r²SCAN+rVV10 gives a reorganized amorphous InGaZnO$_{4}$ surface with OH termination after HCl adsorption to a coverage of 6.9 nm⁻² (1.16 nm² cell) (remark: a rebuilt layer, which a real surface needn't reach; from a provisional projection; one patch of a glass that a learned potential made) an ICOHP averaged over the bonds from added Cl to its Zn neighbours (1 bonded, one or more over 0.6 Å higher than the Cl) of -1.96 eV and an avg. Cl-Zn ICOBI bond order (added Cl bonded to 1 Zn, ≥1 of them over 0.6 Å above it) of 0.29.
r²SCAN gives a free-standing 0.67 nm thick (110) film of Mo [Im-3m] (3 atomic layers, with 7.1 F atoms/nm² adsorbed in an ordered layer on the top face) a density of states at the Fermi energy per conductor atom of 0.647 states/(eV atom).
a collision-limit estimate on CCSD(T)//PBE0-D3(BJ) gives the gas-phase reaction B(CH2tBu)Cl2 → BCl2 + CH2tBu (remark: not checked against measurements) an upper limit of log10 k∞ (k∞ in s⁻¹) at 200 °C of -26.8, an upper limit of log10 k∞ (k∞ in s⁻¹) at 300 °C of -18.5 and an upper limit of log10 k∞ (k∞ in s⁻¹) at 400 °C of -12.7.
HSE06 gives an oxygen self-interstitial in bixbyite diindium trioxide (net spin 1 μB at charge -1 and 0 μB at charge -2) (remark: one charge is never the lowest (negative U); such values missed their lab check) a lattice relaxation energy in charge state -1, starting from the relaxed structure of charge state -2 of 1.07 eV, a Huang–Rhys factor in charge state -1, starting from the geometry of charge state -2 of 36, an effective phonon energy at charge -1, -1/-2 configuration coordinate of 26 meV, a lattice relaxation energy in charge state -2, starting from the relaxed structure of charge state -1 of 1.49 eV, a Huang–Rhys factor in charge state -2, starting from the geometry of charge state -1 of 44 and an effective phonon energy at charge -2, -1/-2 configuration coordinate of 31 meV.
r²SCAN gives a Zn atom (bonded to 4 O; 3.80 Å from the defect) at an O vacancy holding one H (charge +1; as H on metal; the missing O was bonded to 4 In; nearest metals In at 2.1 Å, In at 2.2 Å, In at 2.8 Å, Zn at 3.2 Å and In at 3.2 Å) in amorphous In-Zn oxide (In:Zn = 1:1) (remark: such values missed their lab check; a learned potential made the glass; includes a lasting rearrangement of the glass; the sign means little, as η is near 1) a nuclear quadrupole coupling constant C_Q of ⁶⁷Zn of 15.2 MHz and a quadrupole asymmetry parameter η of 0.95.
rev-vdW-DF2 gives AlH2(iPr-amd) adsorbed on Cu(111) (iPr-amd: N,N'-diisopropylacetamidinate) (remark: this method missed its lab check on binding energies; some starts fell apart, so it may be short-lived) a ΔG$_{ads}$ (harmonic approximation, 200 °C, 10 Pa) of -0.39 eV, a ΔG$_{ads}$ (harmonic approximation, 300 °C, 10 Pa) of -0.10 eV and a ΔG$_{ads}$ (harmonic approximation, 400 °C, 10 Pa) of 0.17 eV.
PBEsol ΔSCF on r²SCAN+rVV10 geometries gives an O atom (in C8H21HfN2O; bonded to H and Hf, and to Hf of the surface; donating an H bond to O) of the adsorbed product of the step O-Hf(NEt2)3* + H2O → O-Hf(NEt2)2(OH)* + HNEt2 (earlier: Hf(NEt2)4 binds at O-H and loses NEt2 as HNEt2) on surface-hydroxylated m-HfO$_{2}$($\bar{1}$11) (2.3 OH_t and 2.3 OH_br per nm²) (coverage 0.76 per nm²) (remark: its lab check passed, but had no case like this; the product may have lower forms) an O 1s core-electron binding energy (CEBE) from the adsorbate-free substrate's vacuum level on a scale anchored to one measured line of 536.69 eV and a XPS chemical shift of O 1s from the substrate component of 1.34 eV.
r²SCAN+rVV10 gives a C atom (in CH3; bonded to 3 H, and to Si of the surface) of reacted AlHMe2 (split into CH4Al (on Ni and Si) and CH3 (on Si)) on bare NiSi(010), in the setting Pnma, whose b is the shortest axis (coverage 0.89 per nm²) (remark: the thin slab distorts; the surface is metastable, as it has a lower form; other products may be lower) a length of the C–H bond of 1.09 Å, a C–Si(surf) bond length of 1.89 Å and a height above the topmost non-hydrogen atom of the adsorbate-free surface of 1.9 Å.
ωB97X-D3(BJ) predicts that gaseous CFBr2I⁺ (doublet, cation of: dibromofluoroiodomethane) has a zero-point vibrational energy (ZPVE) of 0.254 eV, a harmonic frequency of the softest vibrational mode of 123 1/cm and a highest harmonic vibrational frequency of 1198 1/cm.
LAK on r²SCAN geometries gives an In atom (bonded to 5 O at 2.04 to 2.18 Å) in a-InZnO (In:Zn = 5:1) (defect-free, quenched sample 1) (remark: such values missed their lab check, which had only other elements; a learned potential made the glass) a C_Q (e²qQ/h) of ¹¹⁵In of -231 MHz.
PBEsol ΔSCF on r²SCAN+rVV10 geometries gives a Si atom (in H4NSi; bonded to 2 H and N, and to O of the surface) of the adsorbed product of the step O-SiH2(NEt2)* + NH3 → O-SiH2(NH2)* + HNEt2 (earlier: SiH2(NEt2)2 binds at O-H and loses NEt2 as HNEt2) on low-cristobalite SiO$_{2}$ (101) facet terminated by single silanols at 4.9/nm² (coverage 0.61 per nm²) (remark: not checked against measurements; the product may have lower forms) a core-level Si 2p3/2 binding-energy shift (relative to Si bonded to 2 H and 2 N in gaseous SiH2(NEt2)2) of 1.51 eV.
r²SCAN predicts that Pt on Si's site in 4H-SiC [P63mc] (on the hexagonal site of Si, net spin 2 μB at charge 0 and 3 μB at charge -1) (remark: the spin is unsure; from an extrapolated curve; such barriers missed their lab check, and real ones can be far lower) has a classical hole capture barrier at charge -1 from the configuration coordinate diagram of 1.54 eV.
PBEsol on rescaled r²SCAN geometries predicts that an unsupported Ø 0.55 nm nanowire with [100] axial orientation, made of trimolybdenum silicide (Mo$_{3}$Si) [Pm$\bar{3}$n] (8 atoms per repeat, as Mo6Si2) has a density of states at the Fermi level of 0.745 states/(eV atom).
r²SCAN predicts that a Ga atom (bonded to 5 O; 3.87 Å from the defect) at an O vacancy holding one H (charge +1; as H on metal; the missing O was bonded to 1 In and 2 Ga; nearest metals Ga at 1.9 Å, In at 2.0 Å, Ga at 2.9 Å, In at 3.1 Å and Zn at 3.3 Å) in amorphous In-Ga-Zn oxide (In:Ga:Zn = 1:2:1) (remark: such values missed their lab check; a learned potential made the glass; includes a lasting rearrangement of the glass) has a C_Q(⁷¹Ga) of 23.4 MHz and a quadrupole asymmetry parameter η of 0.07.
r²SCAN + transition-state theory predicts that oxygen vacancy in amorphous In–Ga–Zn–O (In:Ga:Zn = 1:3:6) (154-atom sample no. 5) (remark: a learned potential made the glass; not checked against measurements) has an activation energy of the defect diffusion coefficient, charge +2, 100–400 °C of 1.60 eV and a log D$_{0}$ (base 10, D$_{0}$ in cm²/s) from the Arrhenius relation D = D$_{0}$ exp(-E$_{a}$/kT), q = +2, 100 to 400 °C of -1.1.
ωB97M-V//ωB97X-D3(BJ) predicts that the gas-phase dissociation SnCl2(OMe2)⁺ → SnCl2⁺ + Me2O (remark: not checked against measurements) has a dissociation energy at 0 K of 1.97 eV.